We ran r²SCAN on a Zn atom (bonded to 4 O; 3.56 Å from the defect) at an O vacancy holding two H (charge +2; as one H on metal and a hydroxyl; the missing O was bonded to 4 Zn; nearest metals Zn at 1.8 Å, Zn at 2.1 Å, Zn at 2.7 Å, Zn at 2.9 Å and Ga at 3.5 Å) in amorphous oxide with a metal composition of In:Ga:Zn = 1:3:6 (remark: not checked against measurements; a learned potential made the glass; without the cell's charged background, about 0.2 eV higher per unit of positive charge; with the core hole its sign may differ) and found that its Zn 1s binding energy shift in the initial-state approximation, relative to the Zn mean in the pristine film is -0.37 eV and its Zn 1s binding energy shift in the initial-state approximation, relative to the same atom without the defect is 0.05 eV.
We ran r²SCAN on a Zn atom (neighbours O at 1.93, 1.95 and 1.97 Å; H at 1.69 Å; nearest metal Zn at 2.63 Å; 1.69 Å from the defect) at interstitial H (charge -1; as H on metal; nearest metals Zn at 1.7 Å, Zn at 2.0 Å, Zn at 2.4 Å, Zn at 2.5 Å and Zn at 2.9 Å) in amorphous Ga-Zn oxide (Ga:Zn = 1:5) (remark: not checked against measurements; a learned potential made the glass; usually not the lowest form at this charge; without the cell's charged background, about 0.2 eV higher per unit of positive charge; with the core hole its sign may differ) and found that its Zn 1s binding energy shift in the initial-state approximation, relative to the Zn mean in the pristine film is 0.14 eV and its Zn 1s binding energy shift in the initial-state approximation, relative to the same atom without the defect is -0.15 eV.
We ran r²SCAN on a Zn atom (bonded to 4 O; 3.72 Å from the defect) at interstitial H (charge -1; as H on metal; nearest metals Zn at 1.7 Å, Zn at 1.7 Å, Zn at 2.6 Å, Ga at 2.7 Å and Zn at 2.7 Å) in amorphous oxide of Ga and Zn in the atomic ratio 1:2 (remark: not checked against measurements; a learned potential made the glass; usually not the lowest form at this charge; without the cell's charged background, about 0.2 eV higher per unit of positive charge; with the core hole its sign may differ) and found that its Zn 1s binding energy shift in the initial-state approximation, relative to the Zn mean in the pristine film is -0.11 eV and its Zn 1s binding energy shift in the initial-state approximation, relative to the same atom without the defect is -0.18 eV.
We ran r²SCAN on a Zn atom (bonded to 3 O; to 4 O without the defect; 2.49 Å from the defect) at interstitial H (charge -1; as a hydroxyl; nearest metals Zn at 2.3 Å, Zn at 2.5 Å, Zn at 2.6 Å, Zn at 2.6 Å and Ga at 2.8 Å) in amorphous oxide of Ga and Zn in the atomic ratio 1:1 (remark: not checked against measurements; a learned potential made the glass; metals trap two of the electrons; without the cell's charged background, about 0.2 eV higher per unit of positive charge; with the core hole its sign may differ) and found that its Zn 1s binding energy shift in the initial-state approximation, relative to the Zn mean in the pristine film is 0.71 eV and its Zn 1s binding energy shift in the initial-state approximation, relative to the same atom without the defect is 0.49 eV.
When a Zn atom (bonded to 4 O; 3.84 Å from the defect) at an O vacancy holding one H (charge +1; as H on metal; the missing O was bonded to 3 In and 1 Zn; nearest metals In at 2.0 Å, Zn at 2.3 Å, In at 2.4 Å, In at 2.5 Å and Zn at 2.8 Å) in amorphous In-Ga-Zn oxide (In:Ga:Zn = 2:1:3) is calculated with r²SCAN (remark: not checked against measurements; a learned potential made the glass; without the cell's charged background, about 0.2 eV higher per unit of positive charge; with the core hole its sign may differ), the Zn 1s binding energy shift in the initial-state approximation, relative to the Zn mean in the pristine film is 0.45 eV and the Zn 1s binding energy shift in the initial-state approximation, relative to the same atom without the defect is -0.14 eV.
We ran r²SCAN on a Zn atom (neighbours O at 1.86 and 1.97 Å; H at 1.57 Å; nearest metal Ga at 2.99 Å; 1.57 Å from the defect) at an O vacancy with one H 3.7 Å away (charge -1; as H on metal; the missing O was bonded to 1 In and 2 Zn; the metals nearest to the vacant site are In at 1.7 Å, Zn at 1.8 Å, Zn at 1.9 Å, Zn at 2.5 Å and Zn at 3.2 Å) in underdense amorphous InGaZnO4 of density 5.24 g/cm³ (remark: not checked against measurements; a learned potential made the glass; metals trap two of the electrons, and in HSE06 such forms are almost never as stable as charge +1; without the cell's charged background, about 0.2 eV higher per unit of positive charge; with the core hole its sign may differ) and found that its Zn 1s binding energy shift in the initial-state approximation, relative to the Zn mean in the pristine film is 0.93 eV and its Zn 1s binding energy shift in the initial-state approximation, relative to the same atom without the defect is 0.73 eV.
When a Zn atom (bonded to 4 O; to 5 O without the defect; 2.38 Å from the defect) at an O vacancy (charge +2; the missing O was bonded to 3 In and 1 Zn; nearest metals In at 2.3 Å, Zn at 2.4 Å, In at 2.7 Å, In at 2.8 Å and In at 3.0 Å) in amorphous In-Zn oxide (In:Zn = 2:1) is calculated with r²SCAN (remark: not checked against measurements; a learned potential made the glass; includes a lasting rearrangement of the glass; without the cell's charged background, about 0.2 eV higher per unit of positive charge; with the core hole its sign may differ), the Zn 1s binding energy shift in the initial-state approximation, relative to the Zn mean in the pristine film is 0.48 eV and the Zn 1s binding energy shift in the initial-state approximation, relative to the same atom without the defect is 0.53 eV.
When a Zn atom (bonded to 4 O; 3.13 Å from the defect) at interstitial H (charge +1; as a hydroxyl; nearest metals Ga at 2.4 Å, Ga at 2.4 Å, Ga at 2.6 Å, Ga at 2.9 Å and Ga at 2.9 Å) in amorphous oxide of Ga and Zn in the atomic ratio 2:1 is calculated with r²SCAN (remark: not checked against measurements; a learned potential made the glass; includes a lasting rearrangement of the glass; without the cell's charged background, about 0.2 eV higher per unit of positive charge; with the core hole its sign may differ), the Zn 1s binding energy shift in the initial-state approximation, relative to the Zn mean in the pristine film is 0.23 eV and the Zn 1s binding energy shift in the initial-state approximation, relative to the same atom without the defect is 0.17 eV.